DFT-PBEsol predicts that wurtzite GaN with Mg on 16.7% of the cation sites and Ta on 8.33% of the cation sites (stress-free, one quasi-random Ga36Mg8Ta4N48 cell) (remark: not checked against measurements) has an electromechanical coupling kt² of 3.3 %.
DFT-r2SCAN gives wurtzite AlN carrying Hf on the cation sublattice at 8.33% site occupancy and C on the anion sublattice at 8.33% site occupancy (fully relaxed, single Al44Hf4C4N44 SQS) (remark: the same calculation in r2SCAN+rVV10 missed its lab check) an electromechanical coupling kt² of 10.3 %.
r2SCAN+rVV10 gives La-substituted wurtzite AlN (16.7% cation-site substitution) ((0001) thin film under -1% biaxial strain, one quasirandom Al40La8N48 supercell) (remark: this method missed its lab check) an electromechanical coupling kt² of 2.7 %.
DFT (LDA) gives Sc-substituted wurtzite GaN (25% cation-site substitution) ((0001) thin film under +3% biaxial strain, one quasirandom Ga36Sc12N48 supercell) (remark: not checked against measurements) an electromechanical coupling kt² of 18.6 %.
r2SCAN+rVV10 predicts that Y-substituted wurtzite GaN (16.7% cation-site substitution) ((0001) thin film under -1% biaxial strain, one quasirandom Ga40Y8N48 supercell) (remark: not checked against measurements) has an electromechanical coupling kt² of 3.8 %.
DFT-r2SCAN gives Gd-substituted wurtzite Ga0.75Sc0.25N (16.7% cation-site substitution) (fully relaxed, single Ga28Sc12Gd8N48 SQS) (remark: not checked against measurements) an electromechanical coupling kt² of 13.0 %.
r2SCAN+rVV10 gives AlN (wurtzite), Mg content 16.7% and Ti content 16.7% of cation sites (fully relaxed, single Al32Mg8Ti8N48 SQS) (remark: this method missed its lab check) an electromechanical coupling kt² of 11.9 %.
DFT-PBEsol predicts that hexagonal wurtzite GaN (fully relaxed cell) (remark: not checked against measurements) has an electromechanical coupling kt² of 1.5 %.
DFT-r2SCAN predicts that Ga-substituted wurtzite Al0.75Sc0.25N (8.33% cation-site substitution) ((0001) thin film under 0% biaxial strain, one quasirandom Al32Sc12Ga4N48 supercell) (remark: the same calculation in r2SCAN+rVV10 missed its lab check) has an electromechanical coupling kt² of 13.3 %.
DFT-PBEsol predicts that Lu-substituted wurtzite Al0.83Sc0.17N (16.7% cation-site substitution) (fully relaxed, single Al32Sc8Lu8N48 SQS) (remark: the same calculation in r2SCAN+rVV10 missed its lab check) has an electromechanical coupling kt² of 19.6 %.
r2SCAN+rVV10 predicts that Lu-substituted wurtzite Al0.67Sc0.33N (4.17% cation-site substitution) (fully relaxed, single Al30Sc16Lu2N48 SQS) (remark: this method missed its lab check) has an electromechanical coupling kt² of 23.1 %.
DFT-HSE06 gives wurtzite-phase Ga0.75Sc0.25N in which 2.08% vacancies on the cation sublattice are compensated by 2.08% vacancies on the nitrogen sublattice (fully relaxed, single Ga35Sc12N47 SQS) (remark: not checked against measurements) an electromechanical coupling kt² of 6.1 %.
DFT-HSE06 predicts that zirconium-doped wurtzite AlN (18.8% of the cation sites) with 6.25% compensating cation vacancies (fully relaxed, single Al36Zr9N48 SQS) (remark: the same calculation in r2SCAN+rVV10 missed its lab check) has an electromechanical coupling kt² of 9.9 %.
DFT-PBEsol predicts that wurtzite ZnO with Mg on 58.3% of the cation sites (stress-free, one quasi-random Mg28Zn20O48 cell) (remark: not checked against measurements) has an electromechanical coupling kt² of 16.6 %.
r2SCAN+rVV10 gives GaN (wurtzite), Ca content 25% and Zr content 25% of cation sites (fully relaxed, single Ga24Ca12Zr12N48 SQS) (remark: not checked against measurements) an electromechanical coupling kt² of 21.5 %.
DFT-r2SCAN gives wurtzite Ga0.75Sc0.25N with Gd on 8.33% of the cation sites (stress-free, one quasi-random Ga32Sc12Gd4N48 cell) (remark: not checked against measurements) an electromechanical coupling kt² of 10.0 %.
DFT-PBEsol gives wurtzite AlN with Mg on 33.3% of the cation sites and V on 16.7% of the cation sites (stress-free, one quasi-random Al24Mg16V8N48 cell) (remark: the same calculation in r2SCAN+rVV10 missed its lab check; the gap is narrow, which makes responses unsure; functionals disagree widely) an electromechanical coupling kt² of 21.6 %.
DFT-PBEsol predicts that AlN (wurtzite), Mg content 16.7% and Zr content 16.7% of cation sites ((0001) thin film under +2% biaxial strain, one quasirandom Al32Mg8Zr8N48 supercell) (remark: the same calculation in r2SCAN+rVV10 missed its lab check) has an electromechanical coupling kt² of 32.6 %.
DFT (LDA) gives wurtzite GaN with Y on 8.33% of the cation sites ((0001) film at +2% biaxial strain, one quasi-random Ga44Y4N48 cell) (remark: not checked against measurements) an electromechanical coupling kt² of 6.2 %.
DFT-PBEsol predicts that Sc-substituted wurtzite GaN (41.7% cation-site substitution) ((0001) thin film under 0% biaxial strain, one quasirandom Ga28Sc20N48 supercell) (remark: not checked against measurements) has an electromechanical coupling kt² of 13.5 %.
r2SCAN+rVV10 predicts that Mg-substituted wurtzite ZnO (25% cation-site substitution) (fully relaxed, single Zn36Mg12O48 SQS) (remark: not checked against measurements) has an electromechanical coupling kt² of 11.4 %.
DFT (LDA) predicts that AlN (wurtzite), Mg content 8.33% and Zr content 8.33% of cation sites ((0001) thin film under +1% biaxial strain, one quasirandom Al40Mg4Zr4N48 supercell) (remark: the same calculation in r2SCAN+rVV10 missed its lab check) has an electromechanical coupling kt² of 16.9 %.
DFT-PBEsol predicts that GaN (wurtzite), Ca content 16.7% and Ge content 16.7% of cation sites (fully relaxed, single Ga32Ca8Ge8N48 SQS) (remark: not checked against measurements) has an electromechanical coupling kt² of 2.4 %.
DFT-PBEsol gives wurtzite AlN with Lu on 33.3% of the cation sites ((0001) film at -1% biaxial strain, one quasi-random Al32Lu16N48 cell) (remark: the same calculation in r2SCAN+rVV10 missed its lab check) an electromechanical coupling kt² of 13.2 %.